r²SCAN run on In-Ga-Zn oxide (amorphous, 5:1:3 metal atomic ratio), O atom (bonded to 2 In and 2 Zn; 3.77 Å from the defect) at an O vacancy holding one H (charge +1; as H on metal; the missing O was bonded to 1 Ga and 2 Zn; nearest metals Ga at 1.8 Å, Zn at 2.0 Å, Zn at 2.3 Å, Zn at 2.9 Å and Zn at 3.2 Å) (remark: such values missed their lab check; a learned potential made the glass) finished: ¹⁷O quadrupolar coupling constant C_Q = 0.92 MHz, EFG asymmetry parameter η = 0.10
r²SCAN run on low-density a-InGaZnO₄ (ρ = 5.53 g/cm³), O atom (bonded to 2 In, 1 Ga and 1 Zn; 3.28 Å from the defect) at interstitial H (charge -1; as a hydroxyl; nearest metals Zn at 2.4 Å, Zn at 2.6 Å, In at 2.8 Å, Zn at 3.2 Å and In at 3.3 Å) (remark: such values missed their lab check; a learned potential made the glass; metals trap two of the electrons, and in HSE06 such forms are almost never as stable as charge +1) finished: ¹⁷O quadrupolar coupling constant C_Q = 3.73 MHz, EFG asymmetry parameter η = 0.18
r²SCAN run on amorphous Ga₂O₃, O atom (bonded to 3 Ga; 3.86 Å from the defect) at interstitial H (charge -1; as a hydroxyl; nearest metals Ga at 2.4 Å, Ga at 2.7 Å, Ga at 2.8 Å, Ga at 2.9 Å and Ga at 3.1 Å) (remark: such values missed their lab check; a learned potential made the glass; metals trap two of the electrons, and in HSE06 such forms are almost never as stable as charge +1; the sign means little, as η is near 1) finished: ¹⁷O quadrupolar coupling constant C_Q = -4.70 MHz, EFG asymmetry parameter η = 0.91
LAK on r2SCAN geometries run on amorphous In-Ga-O with In:Ga = 3:1, O atom (bonded to 3 In; to 4 In without the defect; 3.28 Å from the defect) at an O vacancy (charge +2; the missing O was bonded to 4 In; nearest metals In at 2.0 Å, In at 2.2 Å, In at 2.3 Å, In at 3.0 Å and Ga at 3.2 Å) (remark: such values missed their lab check; a learned potential made the glass) finished: ¹⁷O quadrupolar coupling constant C_Q = 3.77 MHz
r²SCAN run on In-Ga-Zn oxide (amorphous, 2:2:1 metal atomic ratio), O atom (bonded to 4 In; 3.02 Å from the defect) at interstitial H (charge -1; as a hydroxyl; nearest metals In at 2.6 Å, Ga at 2.7 Å, In at 2.8 Å, In at 2.9 Å and In at 2.9 Å) (remark: such values missed their lab check; a learned potential made the glass; the structure isn't a minimum in HSE06; metals trap two of the electrons, and in HSE06 such forms are almost never as stable as charge +1; includes a lasting rearrangement of the glass) finished: ¹⁷O quadrupolar coupling constant C_Q = 1.92 MHz, EFG asymmetry parameter η = 0.22
r²SCAN run on amorphous In-Ga-O with In:Ga = 1:5, O atom (bonded to 2 In and 2 Ga at 1.83 to 2.54 Å), quenched, defect-free, sample ID 1 (remark: such values missed their lab check; a learned potential made the glass) finished: ¹⁷O quadrupolar coupling constant C_Q = -3.22 MHz, EFG asymmetry parameter η = 0.50
HSE06 on r2SCAN geometries run on amorphous In-Zn-O with In:Zn = 5:1, O atom (bonded to 3 In; 2.77 Å from the defect) at an O vacancy holding one H (charge +1; as H on metal; the missing O was bonded to 3 In and 1 Zn; nearest metals In at 2.0 Å, Zn at 2.5 Å, In at 2.6 Å, In at 2.8 Å and In at 3.0 Å) (remark: such values missed their lab check; a learned potential made the glass) finished: ¹⁷O quadrupolar coupling constant C_Q = 5.79 MHz
HSE06 on r2SCAN geometries run on In-Ga-Zn oxide (amorphous, 1:3:6 metal atomic ratio), O atom (bonded to 3 Zn; 3.27 Å from the defect) at an O vacancy (charge +2; the missing O was bonded to 1 Ga and 3 Zn; nearest metals Ga at 2.1 Å, Zn at 2.4 Å, Zn at 2.4 Å, Zn at 2.6 Å and Zn at 2.9 Å) (remark: such values missed their lab check; a learned potential made the glass; includes a lasting rearrangement of the glass) finished: ¹⁷O quadrupolar coupling constant C_Q = 5.35 MHz